Computed values

Crystal & System & Functional & Remark & Result \\
\hline
Co segregant at the Σ11 (113)[1$\bar{1}$0] STGB in fcc Cu & preferred segregation site, areal solute density 1/0.85 nm⁻² & r2SCAN meta-GGA & - & shortest Co-Cu distance from the solute 2.49 Å; Bader charge of the Co solute 0.18 e; Hirshfeld magnetic moment of the Co solute 1.85 μB; Voronoi volume of the Co solute 11.5 Å³ \\
interfacial Co at coincident Cu(111)/Ti(0001) & lowest-energy site, 1 solute per 0.66 nm², 4:3 coincidence of surface cells, 30° rotation, Ti strained -0.6% and -0.6% & r2SCAN meta-GGA & an idealized interface, with no sites tried inside the Ti & shortest Co-Cu distance from the solute 2.42 Å; shortest Co-Ti distance from the solute 2.62 Å; Hirshfeld magnetic moment of the Co solute 1.60 μB; Voronoi volume of the Co solute 12.1 Å³ \\